Simulation summary

HfO2, tetragonal, S.G. P42/nmc, cation sites 3.12% La and 3.12% Ta (stress-free, one quasi-random Hf30LaTaO64 cell) was studied in r²SCAN (remark: not checked against measurements; the tetragonal cell is distorted, and is tetragonal only on average), where its mean electronic dielectric constant equals 4.73.
Nb(SH)(g) dissociating to Nb(g) and SH(g) was studied in B2GP-PLYP-D3(BJ)//ωB97X-D3(BJ) (remark: not checked against measurements), where its bond dissociation energy at 0 K equals 3.64 eV.
Within r2SCAN-D4/SMD//B3LYP-D4 with 12 explicit outer waters, the aqueous equilibrium [Cu(CN)2(H2O)2]⁻ + CN⁻ ⇌ [Cu(CN)3]²⁻ + 2 H2O (ligand, in any protonation state: cyanide) (remark: the same calculation in ωB97M-V/SMD missed its lab check; the method's mean absolute error on like measurements is 1.9 log units) is found to have a log₁₀ K_bind (25 °C) of 6.9.
Within RPBE ΔSCF on r2SCAN+rVV10 geometries, a Si atom (in CH3Cl2Si; bonded to C and 2 Cl, and to Cu of the surface) of reacted SiMeCl3 (split into CH3Cl2Si (on Cu) and Cl (on Cu)) on bare Cu(111) (coverage 1.14 per nm²) (remark: its lab check passed, but had no case like this; other products may be lower) is found to have a Si 2p3/2 core-level binding energy relative to E_F (calibrated against one experimental peak) of 100.86 eV.
Within RPA@PBEsol on r2SCAN+rVV10 geometries, a bilayer of H-WSTe (S-W-Te from the bottom) on WSe2 in AbA CbC stacking (sites lettered from the bottom, anions in capitals, strained to a common lattice) (remark: not checked against measurements; sensitive to the layer spacing, which this method didn't relax) is found to have a total energy relative to the AbA BaB configuration of 12.41 meV per unit cell.
Within DD-r2SCAN, the F_O–C_Si complex in quartz (SiO2) [P3_221] (in its lowest form at each charge) (remark: not checked against measurements) is found to have a lowest principal value of the elastic dipole tensor for q = +1, E_F = E_VBM (positive = expansive) of -7.7 eV, an elastic dipole tensor, middle principal component, q = +1, E_F at VBM, positive if the defect expands the lattice of -6.2 eV and a P_1 in the +1 charge state for E_F = E_v (elastic dipole principal values ordered P_1 ≥ P_2 ≥ P_3, positive for dilatation of the crystal) of 1.4 eV.
an additional F atom in a-TiSi (in one cell, at the highest saddle of the easiest endless path, with nearby atoms Si 1.93, Ti 2.13, Ti 2.37, Ti 2.54 Å away, without zero-point energy) was studied in PBEsol on rescaled r2SCAN geometries (remark: not checked against measurements; for H in metallic glasses such barriers are mostly above the measured ones; a learned potential made the glass), where its per-atom permeation barrier relative to gaseous F2 equals -1.10 eV.
Within RPBE//rev-vdW-DF2, *AlH(CH3)2Br + *TiBr3 → *Al(CH3)2Br + *TiHBr3 on Al-terminated Al3Ti(110) (remark: this method puts whole depositions too far uphill; the program warned about an electronic state; an adsorbate has partly split) is found to have a reaction energy with each species adsorbed separately of -0.27 eV.
The reaction MoCl5 → MoCl4* + Cl* at a full inhibitor layer of acetone (bound by acetone → C3H5O* + ½ H2; 4.6 per nm²) on clean (110) facet of Mo (1.54 nm² cell) was studied in rev-vdW-DF2//r2SCAN+rVV10 (remark: not checked against measurements; from a constrained structure, not a true saddle; the adsorbed precursor is ionized, so this holds only at about one per cell; the inhibitors move aside, over an unknown barrier), where its E_TS − E_IS, with the adsorbed state as initial state (IS) equals 0.54 eV.
Within HSE06 (partly with r2SCAN force constants) + T-matrix and Boltzmann transport, a H_i center in zinc-blende AlAs (charge +1, no free-carrier scattering, 1e20 defects/cm³, 300 K, relaxation-time approximation) (remark: the same calculation in r2SCAN missed its lab check on dopants that give free carriers; the defect's scattering is probably a little low; rough, as an atom is too loosely held to be harmonic) is found to have a phonon frequency at 50% cumulative lattice thermal conductivity of 2.7 THz and a phonon MFP at 50% thermal conductivity accumulation of 94 nm.
the electron-induced cleavage of a free FeF2(CO)4 molecule into neutral FeF2(CO)3, the CO⁺ fragment ion and 2 outgoing electrons was studied in ωB97M-V//ωB97X-D3(BJ) (remark: not checked against measurements; a ground state's spin is unsure), where its E_th (thermochemical, 0 K) equals 14.05 eV.
Ga on Si's site next to a vacancy of Si in diamond cubic Si [Fd-3m] (charge 0, spin 1/2, about Cs symmetry, nucleus: Si with 4 Si at 2.36 Å, 5.92 Å from the atom with the most spin) was studied in DD-PBE0 on HSE06 geometries (remark: the isotropic part lacks core polarization), where its Si-29 contact hyperfine constant equals -11.0 MHz and its ²⁹Si anisotropic HFCC A_aniso (A∥ = A_iso + 2A_aniso) equals -1.55 MHz.
the loss of Cl⁻ from CoHCl on gas-phase electron attachment to leave neutral CoH was studied in r2SCAN-D4//ωB97X-D3(BJ) (remark: not checked against measurements), where its E_th (thermochemical, 0 K) equals 0.39 eV.
Within r2SCAN-D4//ωB97X-D3(BJ), the gas-phase dissociative ionization e⁻ + AlCl(OiPr) → AlCl + OiPr⁺ (rearranged) + 2 e⁻ (remark: not checked against measurements) is found to have an E_th (thermochemical, 0 K) of 8.69 eV.
Within ωB97X-D3(BJ), gaseous CrOCl3⁺ (singlet, cation of: trichlorooxochromium) is found to have a charge on the Cr atom from Hirshfeld population analysis (HPA) of 0.72 e, a charge on the O atom from Hirshfeld population analysis (HPA) of -0.08 e and a charge on each chlorine atom by Hirshfeld partitioning of 0.12 e.
Within HSE06 ΔSCF on r2SCAN geometries, an O atom (neighbours Zn at 1.82 Å (which has 3 O), Ga at 1.84 Å (4 O), Zn at 1.94 Å (4 O); 2.92 Å from the defect) at an O vacancy holding one H (charge -1; as H on metal; the missing O was bonded to 1 Ga and 2 Zn; nearest metals Ga at 1.8 Å, Zn at 2.3 Å, Zn at 2.7 Å, In at 3.1 Å and Ga at 3.8 Å) in reduced-density amorphous InGaZnO4 (ρ = 4.75 g cm⁻³) (remark: not checked against measurements; a learned potential made the glass; metals trap two of the electrons, and in HSE06 such forms are almost never as stable as charge +1; without the cell's charged background, about 0.2 eV higher per unit of positive charge) is found to have an O 1s core-level shift (CLS) from the mean O binding energy in the pristine film of -0.13 eV.